Within DFT-PBEsol, Na4Ag3AuTe2Se2 [No. 42] is found to have a mean atomic volume of 22.9 A^3/atom.
HfZrO4 [No. 59] was studied in DFT-PBE, where its theoretical electronic band gap equals 4.21 eV.
Within DFT-PBEsol, a (11-20)-oriented surface of Sc2O3 [No. 160] (10.2 Å slab) is found to have a mean nearest-neighbour distance of 1.991 Å, a slab thickness between the outermost nuclei of 9.087 Å and a shortest interatomic contact of 1.933 Å.
Within DFT-PBEsol, the (100) surface of IrGa3 [P42/mnm] (16.2 Å film) is found to have a theoretical electronic band gap of 0.00 eV.